First-principles data

crystal	space group	system	method	remark	result
trigonal In₃GaSe₃S	P3m1	-1.6% equibiaxial strain in (0001)	PBE+D3(BJ)	-	hole mass (harmonic mean over directions) 0.219 m_e; energy relative to the unstrained cell 4.371 meV/atom; mean in-plane stress, positive in tension -1.500 GPa
monoclinic ordered Ge₀.₂₅Si₀.₇₅	C2/m	P = 4 GPa	GW (G₀W₀@PBE)	-	calculated smallest direct gap 1.267 eV
orthorhombic Ag₃Cd	Pnnm	+0.5% equibiaxial strain in (100)	PW91	-	density of states within about 0.2 eV of the Fermi level 0.272 states/eV per atom
orthorhombic ordered Sn₀.₅Si₀.₅O₂	Cmmm	strained +1.8% in shear between [100] and [001]	GGA-PBE	without LO-TO splitting	highest zone-center phonon frequency 802 cm-1